With r2SCAN+U, we obtain for the ytterbium manganese fluoride YbMnF6 (space group P-1) a valence-band effective DOS at 300 K of 7.3e+19 cm⁻³, a ΔE to next VB (same spin) of 0.50 eV and a depth of the opposite-spin valence-band top below the VBM of 1.39 eV.